Q: What does r2SCAN+U give for TlCa5Co2(SeO3)8 (P2/c)?
A: The density is 3.89 g/cm3 and the formation energy with respect to competing phases is 21 meV atom⁻¹.

Task: estimate the r2SCAN meta-GGA result for the (01-18) surface of ScHfZr2N4 (R-3m).
Answer: work function φ 2.08 eV

Q: What does r2SCAN meta-GGA give for AgPtF6 (#2)?
A: The surface energy weighted by Wulff facet area fractions is 0.25 J m⁻², the relative area of the most exposed facet family in the Wulff construction is 36 %, the ECS flatness is 1.34, the particle elongation (Gibbs–Wulff construction) is 1.16, the equilibrium morphology sphericity is 0.82 and the ΔEf (5 nm particle) is -1.442 eV per atom.

Task: estimate the r2SCAN meta-GGA result for Ta5Ge3 (#140).
Answer: elastic shear modulus 108 GPa and Young's modulus 276 GPa

Q: What does r2SCAN+U give for BaPb2F6 (#62)?
A: The atomic volume is 16.6 Å3/atom.

Q: What does DFT (PBEsol) give for Ba3Sr2Sc4NbO13 (#123)?
A: The density is 5.40 g/cm3, the formation energy with respect to competing phases is 40 meV atom⁻¹ and the Fermi-level density of states is 0.07 per eV per atom.

Task: estimate the r2SCAN meta-GGA result for CuTcO4 (#14).
Answer: elastic shear modulus 72 GPa and Young's modulus 187 GPa

Task: estimate the r2SCAN+U result for Zn2Fe3RhO8 (#212).
Answer: bulk modulus B0 189 GPa

Task: estimate the r2SCAN meta-GGA result for Ho2Zn(SO4)2(TeO3)2 (#2).
Answer: E_form -2.09 eV per atom

Q: What does r2SCAN+rVV10 give for In3SbSe3 (Pnma)?
A: The E_form is -0.56 eV per atom.

Task: estimate the HSE06 hybrid DFT result for orthorhombic neodymium cobaltite (remark: 4f levels left out).
Answer: calculated energy band gap 2.91 eV

Task: estimate the r2SCAN meta-GGA result for Ti4Ge2N3 (#166).
Answer: E_form -1.35 eV per atom